Task: estimate the DFT-r2SCAN result for Ba2ScHO3 in I4mm.
Answer: phonon cut-off frequency ν_max 968 cm⁻¹, maximum longitudinal phonon frequency at the Gamma point 968 cm⁻¹, average phonon frequency 322 cm⁻¹, first-moment Debye temperature 617 K, maximum phonon gap width Δω_max 125 cm⁻¹ and phonon zero-point energy EZP 59.8 meV/atom